Simulation summary

An O atom (bonded to C, and to Hf of the surface) of intact adsorbed tBuCOOH on hydroxylated monoclinic HfO<sub>2</sub> (-111) facet with 2.3 terminal OH and 2.3 μ-OH groups per nm² (surface coverage 0.76 nm⁻²) was studied in HSE06 ΔSCF on r²SCAN+rVV10 geometries (remark: not checked against measurements; at best metastable, as a reacted form is lower), where its core-level O 1s binding-energy shift (relative to O bonded to C in gaseous tBuCOOH) equals -0.59 eV.
Within r²SCAN+rVV10, a free-standing (100) slab of tetragonal (P42/nmc) ZrO<sub>2</sub> with 16 cation layers (pristine surface, indexed using lattice parameters 3.6, 3.6 and 5.2 Å) (remark: not checked against measurements) is found to have a surface energy (mean of both faces) of 1.65 J/m2, an energy relative to the bulk monoclinic (P21/c) phase of 301.9 meV per cation, an energy of the crystal that it was cut from relative to the bulk monoclinic (P21/c) phase of 60.9 meV per cation and a magnitude of the difference between its faces' vacuum levels of 0.00 eV.
the reaction CH2C* → CHC* + H* on Al-terminated RuAl(100) was studied in rev-vdW-DF2 (remark: not checked against measurements), where its reaction energy (each species adsorbed separately) equals 0.17 eV.
A surface Si atom (bonded to 3 O, and to C of the adsorbate; 1.4 Å below the adsorbate-free surface's top heavy atom) beside reacted GaEt3 (split into C4H10Ga (on O) and C2H5 (on Si)) on dehydrated a-SiO<sub>2</sub> (strained, exposed Si sites, 1.4 free OH nm⁻²) (surface coverage 0.69 nm⁻²) was studied in r²SCAN ΔSCF on r²SCAN+rVV10 geometries (remark: its lab check passed, but had no case like this; one small patch, and a learned potential made the glass; the surface is metastable, as it has a lower form; other products may be lower), where its core-level Si 2p3/2 binding energy (from the vacuum level of the adsorbate-free surface, calibrated to one measured line) equals 108.17 eV, its core-level Si 2p3/2 binding-energy shift (relative to the substrate's own line) equals -0.64 eV, its initial-state part of the Si 2p3/2 shift (relative to the substrate's own line) equals -0.51 eV and its final-state (screening) part of the Si 2p3/2 shift (relative to the substrate's own line) equals -0.13 eV.
Within harmonic transition-state theory on rev-vdW-DF2, the reaction CH3CO* → CH3* + CO* on Ni(111) (remark: this method missed its lab check on barriers) is found to have a log10 of the forward rate constant in s⁻¹ (200 °C) of 3.5, a log10 of the forward rate constant in s⁻¹ (300 °C) of 5.2, a log10 of the forward rate constant in s⁻¹ (400 °C) of 6.5 and a log10 of the backward rate constant in s⁻¹ (300 °C, per site at unit coverages) of -1.8.
Within HISS, amorphous InGaZnO<sub>4</sub> (quenching rate = 270 K/ps) with one O atom replaced by N (O site coordinated by one Ga (1.90 Å), two Zn (1.98, 2.05 Å) and one In (2.19 Å) in the pristine host) (remark: a learned potential made the glass; not checked against measurements, and a related check on crystals missed; one site in one model) is found to have a reaction energy of filling the O vacancy (negative if favourable) (from ½N2, charge 0 when empty and -1 when filled, Fermi level at the conduction band minimum) of -1.01 eV and a reaction energy of filling the O vacancy (negative if favourable) (from ½N2, charge +2 when empty and -1 when filled, Fermi level at the conduction band minimum) of -0.58 eV.
The reaction AsH2C(CH3)3(g) → AsHC(CH3)3* + H* (dissociative adsorption; AsHC(CH3)3 goes to the In atom and H to the P atom) at two bonded surface atoms (bare In and bare P) on bare InP(110) (A<sub>cell</sub> = 1.47 nm²) was studied in r²SCAN+rVV10 (remark: charges from the smooth valence density), where its total Bader charge of the atoms that came from the gas (at the transition state) equals -0.05 e and its total Bader charge of the atoms that came from the gas (with the products adsorbed) equals -0.63 e.
Within CCSD(T)//ωB97X-D3(BJ), dissociative electron attachment to gas-phase SiHBrI yielding SiHI⁻ + Br (remark: not checked against measurements) is found to have a thermochemical threshold energy at 0 K of 1.07 eV.
SiF<sub>3</sub> adsorbed on the Si-terminated NiSi<sub>2</sub>(111) surface was studied in rev-vdW-DF2, where its net Bader charge on the adsorbate equals -0.28 e, its work function change on adsorption (one adsorbate per 1.15 nm²) equals 0.47 eV and its highest harmonic wavenumber of the adsorbate equals 899 cm-1.
Within r²SCAN with HSE06 band edges + a hydrogenic model with r²SCAN's band mass, interstitial Al in diamond cubic Si (Fd-3m) (remark: a lower state may be missing) is found to have a transition level above valence band (+1/0) of 1.11 eV and a transition level below conduction band (+1/0) of 0.03 eV. In experiments on Si (Fd-3m), the defect level above the valence band is 0.17 eV (for Al, donor, interstitial, after irradiation).
one Y atom on defect-free freestanding single-layer GaS was studied in HSE06+rVV10 on r²SCAN+rVV10 geometries (remark: the same calculation in r2SCAN+rVV10 missed its lab check; a lower state that displaces an atom of the sheet isn't counted), where its binding energy (at its deepest site, against the free atom, positive if bound) equals 2.78 eV.
A vacancy of Ge in rutile GeO2 (P42/mnm) (charge 0, spin 1, about Cs symmetry, nucleus: Ge with 6 O at 1.78 to 2.13 Å, 2.83 Å from the atom with the most spin) was studied in HSE (remark: a lower, rearranged state exists; the state is in doubt; the ground state is unsure), where its net spin on the atom (in its Voronoi cell) equals 0.011 electrons, its net p spin on the atom (in its PAW sphere) equals 0.004 electrons and its net d spin on the atom (in its PAW sphere) equals 0.005 electrons.